TaSi4C5 (P3m1), As at the C position (As_{C}) (site 5 of 5), 1 in every 20 substituted; DFT-PBE (remark: doubtful: it includes the strain energy of another functional's geometry); substitution energy: 2.9 eV
HfZr3O8 (I-42m), N at the O position (N_{O}) (next to 1 Hf and 1 Zr), 1 in every 16 substituted; DFT-r2SCAN (remark: doubtful: it includes the strain energy of another functional's geometry); substitution energy: 5.7 eV
NbSi3C4 (P3m1), Ta at the Nb position (Ta_{Nb}), 1 in every 4 substituted; PET-OMat-S (machine-learned potential) (remark: doubtful: the cell isn't fully relaxed); substitution energy: -0.2 eV
InCoO3 (P6_3/mmc), Zn at the Co position (Zn_{Co}), 1 in every 6 substituted; DFT-PBE; substitution energy: -0.8 eV
Ga4Al4P5As3 (Cm), C substituting for P (site 2 of 5), 1 in 10; DFT (LDA) (remark: doubtful: it includes the strain energy of another functional's geometry); substitution energy: 2.7 eV
SrPbTi2O6 (I4mm), Ga at the Pb position (Ga_{Pb}), 1 in every 4 substituted; DFT-PBE; substitution energy: 0.8 eV
Ga4Al2P3As3 (P3m1), Ge at the P position (Ge_{P}) (site 3 of 3), 1 in every 9 substituted; PET-OMat-S (machine-learned potential); substitution energy: 1.5 eV
hafnium(IV) carbide (HfC) (P6_3mc), N at the C position (N_{C}) (site 2 of 2), 1 in every 16 substituted; PET-OMat-S (machine-learned potential); substitution energy: -2.7 eV
Ba3Si4 (P4_2/mnm), La at the Ba position (La_{Ba}) (site 2 of 3), 1 in every 12 substituted; DFT-PBEsol; substitution energy: -0.6 eV
Al2PAs (Cm), Cd substituting for Al (next to 1 As and 3 P), under -3.6% of biaxial strain in the (11-20) plane ({110} on the underlying cubic axes), 1 in 18; DFT-PBEsol; substitution energy: 1.8 eV
nickel disilicide (NiSi2) (Immm), In at the Si position (In_{Si}), 1-in-16 doping, with +2% equibiaxial strain parallel to (110); DFT (LDA) (remark: doubtful: it includes the strain energy of another functional's geometry); substitution energy: 0.8 eV
dicobalt boride (Co2B) (I4/mcm), C at the B position (C_{B}), 1 in every 8 substituted; DFT-PBE; substitution energy: 1.9 eV
Si3Ge2Sn (P3m1), P at the Ge position (P_{Ge}) (site 4 of 4), 1 in every 12 substituted; DFT-PBEsol; substitution energy: 0.5 eV
strontium lanthanum gallate (SrLaGaO4) (I4mm), Pb at the Ga position (Pb_{Ga}), 1 in every 5 substituted; SevenNet-0 (machine-learned potential); substitution energy: 4.0 eV
HfSn3Se8 (P2/m), Te at the Se position (Te_{Se}) (site 3 of 4), 1 in every 16 substituted; PBE+D3(BJ); substitution energy: 0.5 eV
Sn2Ge5Si5 (Pm), Sb at the Si position (Sb_{Si}) (site 3 of 5), 1 in every 10 substituted; optB86b-vdW (remark: doubtful: it includes the strain energy of another functional's geometry); substitution energy: 0.6 eV
TaWSe4 (P-6m2), P substituting for Se (next to 3 W), 1 in 16; PBE+D3(BJ); substitution energy: 1.2 eV
SiO2 (P1), Ga substituting for Si (site 1 of 4), 1 in 8; DFT-PBE; substitution energy: 5.6 eV
In3GaSe3S (P3m1), Zn substituting for Ga, 1 in 4; PBE+D3(BJ); substitution energy: 0.5 eV
In2AlAsSb2 (P3m1), Sn at the In position (Sn_{In}) (next to 1 As and 3 Sb), 1 in every 8 substituted; PET-OMat-S (machine-learned potential); substitution energy: 0.3 eV
NbMoSe4 (P-6m2), As at the Se position (As_{Se}) (next to 3 Nb), 1 in every 16 substituted; DFT (LDA) (remark: doubtful: it includes the strain energy of another functional's geometry); substitution energy: 1.6 eV
rutile-type iridium(IV) oxide, N at the O position (N_{O}), 1 in every 16 substituted; SevenNet-0 (machine-learned potential); substitution energy: 3.0 eV
Ta2NbN3 (P-6), Pb substituting for Ta (3-fold site), 1 in 12; PET-MAD-S 1.6 (machine-learned potential); substitution energy: 5.1 eV
CsRbAgInBr6 (F-43m), Ca at the Ag position (Ca_{Ag}), 1 in every 4 substituted; MACE-MPA-0 (machine-learned potential); substitution energy: -4.5 eV
Si3H, Sb substituting for Si (site 2 of 3) in a sheet, 1 in 24; MACE-MPA-0 (machine-learned potential); substitution energy: 1.0 eV
Ni12Al2BiSb (Fmm2), Ga at the Al position (Ga_{Al}), 1 in every 4 substituted; DFT-PBEsol; substitution energy: 0.5 eV
Mg2SnSiN4 (C2), Ge substituting for Si, 1 in 4; LAK (remark: doubtful: it includes the strain energy of another functional's geometry); substitution energy: 2.4 eV
SnSi4C5 (P3m1), Ga at the Si position (Ga_{Si}) (site 3 of 4), 1 in every 12 substituted; DFT-r2SCAN (remark: doubtful: it includes the strain energy of another functional's geometry); substitution energy: 2.0 eV
cubic KSF, Cs at the K position (Cs_{K}), 1 in every 8 substituted; DFT-r2SCAN; substitution energy: 0.2 eV
MoPt2Si3 (Pmc2_1), Zn at the Si position (Zn_{Si}) (next to 2 Mo, 4 Pt and 2 Si), 1 in every 12 substituted; MACE-MPA-0 (machine-learned potential); substitution energy: 0.8 eV
Pb2Bi2Te5 (Cm), Sn at the Bi position (Sn_{Bi}) (site 2 of 2), 1 in every 8 substituted; optB88-vdW (remark: doubtful: it includes the strain energy of another functional's geometry); substitution energy: 0.2 eV
ZrNb3C4 (R-3m), P at the C position (P_{C}) (next to 6 Nb), 1 in every 16 substituted; DFT-PBE (remark: doubtful: it includes the strain energy of another functional's geometry); substitution energy: 0.9 eV